Simulation summary

| Compound | Symmetry | Method | Remark | Result |
|---|---|---|---|---|
| KRbH2F4 | I422 | r2SCAN meta-GGA | doubtful | hole mass (harmonic mean over directions) 5.218 m_e |
| Al₄NP₃ | P3m1 | DFT (PBEsol) | - | hole mass (harmonic mean over directions) 0.420 m_e; shear modulus (Hill average) 43.36 GPa; Young's modulus (Hill average) 113.3 GPa; elastic constant C11 150.6 GPa; elastic constant C12 70.84 GPa |
| YHgNS | R3̄m | r2SCAN meta-GGA | - | hole mass (harmonic mean over directions) 0.302 m_e |
| Ag2GaBSe2S2 | C2 | DFT-LDA | - | hole mass (harmonic mean over directions) 0.660 m_e; energy of mixing from Ag2GaBS4 and Ag2GaBSe4 in the I-4 structure 2.202 meV/atom |
| AlB₄N₅ | R3m | DFT (PBEsol) | - | hole mass (harmonic mean over directions) 0.977 m_e; shear modulus (Hill average) 242.1 GPa; Young's modulus (Hill average) 581.1 GPa; elastic constant C11 694.5 GPa; elastic constant C12 140.8 GPa |
| Na₂YBiTe₄ | P2/m | DFT (PBEsol) | doubtful | hole mass (harmonic mean over directions) 0.356 m_e |
| NaCd2InS4 | I-42m | r²SCAN+D4 | - | hole mass (harmonic mean over directions) 0.523 m_e |
| Cs₃LaLu₂S₆ | Cm | DFT (PBEsol) | doubtful | hole mass (harmonic mean over directions) 0.725 m_e |
| CaTlSeCl | R3m | AK13 | - | hole mass (harmonic mean over directions) 1.123 m_e |
| Ir4As4Se3S | R3 | optB88-vdW | - | hole mass (harmonic mean over directions) 0.485 m_e |
| CsRb₄AgO₂Te | P4/mmm | r2SCAN meta-GGA | doubtful | hole mass (harmonic mean over directions) 2.260 m_e |
| Cu2InGaTe2Se2 | P1 | r2SCAN meta-GGA | - | hole mass (harmonic mean over directions) 0.179 m_e |